H-covered Ge(001)-2×1, reaction BCl3(g) + H* → BCl2* + HCl(g) (exchange with a surface group; the two bonds swap partners) at a surface Sn atom next to Ge, 2.56 nm² cell by r²SCAN+rVV10 → B-Sn distance at the transition state (a bond that the reaction forms) 2.43 Å, Cl-H distance at the transition state (a bond that the reaction forms) 1.57 Å, Sn-H distance at the transition state (a bond that the reaction breaks) 2.18 Å, B-Cl distance at the transition state (a bond that the reaction breaks) 2.43 Å, lower bound on the transition state's imaginary frequency 603 cm-1